Simulation summary

harmonic free energies on optB88-vdW//rev-vdW-DF2 run on atomic O adlayer on Pt(111), 1.29 nm² cell (remark: rough, and ignores reactions) finished: θ_eq at 200 °C and 10 Pa O₂ = 7.0 per nm², θ_eq at 300 °C and 10 Pa O₂ = 4.7 per nm², θ_eq at 400 °C and 10 Pa O₂ = 4.7 per nm²
harmonic free energies on rev-vdW-DF2 run on layer of atomically adsorbed bromine on the (131) face of C54 TiSi₂ terminated by Si and Ti (indexed with a < b < c), 1.11 nm² cell (remark: not checked against measurements; rough, and ignores reactions) finished: θ_eq at 200 °C and 10 Pa Br₂ = 8.1 per nm², θ_eq at 300 °C and 10 Pa Br₂ = 8.1 per nm², θ_eq at 400 °C and 10 Pa Br₂ = 8.1 per nm²
harmonic free energies on RPBE//rev-vdW-DF2 run on an adlayer of atomic F on Si-terminated Mo5Si3(110), 1.01 nm² cell (remark: not checked against measurements; rough, and ignores reactions; a lower bound, as no denser layer was counted) finished: θ_eq at 200 °C and 10 Pa F₂ = 17.9 per nm², θ_eq at 300 °C and 10 Pa F₂ = 17.9 per nm², θ_eq at 400 °C and 10 Pa F₂ = 16.9 per nm²
harmonic free energies on r2SCAN+rVV10//rev-vdW-DF2 run on atomic N adlayer on Ru(0001), 1.02 nm² cell (remark: rough, and ignores reactions) finished: θ_eq at 200 °C and 10 Pa N₂ = 3.9 per nm², θ_eq at 300 °C and 10 Pa N₂ = 3.9 per nm², θ_eq at 400 °C and 10 Pa N₂ = 3.9 per nm²
harmonic free energies on RPBE//rev-vdW-DF2 run on NH₃ overlayer on ScSi(010) (mixed Sc/Si termination, c < a < b), 1.16 nm² cell (remark: not checked against measurements; rough, and ignores reactions) finished: θ_eq at 200 °C and 10 Pa NH₃ = 0.0 per nm², θ_eq at 300 °C and 10 Pa NH₃ = 0.0 per nm², θ_eq at 400 °C and 10 Pa NH₃ = 0.0 per nm²
harmonic free energies on RPBE//rev-vdW-DF2 run on an adlayer of atomic F on Cu(111), 0.9 nm² cell (remark: rough, and ignores reactions) finished: θ_eq at 200 °C and 10 Pa F₂ = 13.3 per nm², θ_eq at 300 °C and 10 Pa F₂ = 13.3 per nm², θ_eq at 400 °C and 10 Pa F₂ = 13.3 per nm²
harmonic free energies on optB88-vdW//rev-vdW-DF2 run on atomic iodine adsorbed as a layer on Hf/N-terminated HfN(100), 1.03 nm² cell (remark: not checked against measurements; rough, and ignores reactions; a lower bound, as no denser layer was counted) finished: θ_eq at 200 °C and 10 Pa I2 = 7.8 per nm², θ_eq at 300 °C and 10 Pa I2 = 7.8 per nm², θ_eq at 400 °C and 10 Pa I2 = 7.8 per nm²
harmonic free energies on r2SCAN+rVV10//rev-vdW-DF2 run on PF₃/MoSi₂(110) adlayer (tetragonal, Mo/Si-terminated substrate), 1.25 nm² cell (remark: not checked against measurements; rough, and ignores reactions; a lower bound, as no denser layer was counted) finished: θ_eq at 200 °C and 10 Pa PF₃ = 5.6 per nm², θ_eq at 300 °C and 10 Pa PF₃ = 5.6 per nm², θ_eq at 400 °C and 10 Pa PF₃ = 5.6 per nm²